Simulation summary

zircon-type tantalum borate, (112) facet, top layer O, then O and TaB; DFT-r2SCAN; surface energy 1.10 J/m²
O5PW (space group Pna21, No. 33), (100) facet, top layer O, then P; r2SCAN+U; surface energy 1.08 J/m²
carbon dioxide (CO2) (space group P42/mnm, No. 136), (100) facet, top layer O, then C; r2SCAN+rVV10; surface energy 0.14 J/m²
alpha-mercury sulfide, (10-10) facet, top layer a half-occupied layer of S, then Hg; r2SCAN+rVV10; surface energy 0.33 J/m²
C2Hf3N (space group Immm, No. 71), (010) facet, top layer C2Hf3N, then C2Hf3N; DFT-r2SCAN; surface energy 1.76 J/m²
Cd2MgS3 (space group Cmc21, No. 36), (100) facet, top layer CdS, then MgS; DFT-r2SCAN; surface energy 0.46 J/m²
scandium digermanide (ScGe2) (space group Cmcm, No. 63), (001) facet, top layer a half-occupied layer of ScGe2, then ScGe2; DFT-r2SCAN; surface energy 1.23 J/m²
RhZn13 (space group C2/m, No. 12), (001) facet, top layer a half-occupied layer of Zn, then Zn and 2 Zn; DFT-r2SCAN; surface energy 0.99 J/m²
thortveitite-type scandium pyrogermanate, (110) facet, top layer 2 O, then Sc; DFT-r2SCAN; surface energy 1.04 J/m²
GaInO3 (space group R-3, No. 148), (01-12) facet, top layer O, then O and In; DFT-r2SCAN; surface energy 1.36 J/m²
Sr2VO(AsO4)2 (space group Cc), (010) surface, ending in 2 O over Sr and As; r2SCAN+U; surface energy 0.86 J/m²
hcp gold, (10-11) facet, top layer Au, then Au; DFT-r2SCAN; surface energy 0.98 J/m² [lab value: Au (Fm-3m): mean surface energy = 1.4 J/m² (solid-vapor)]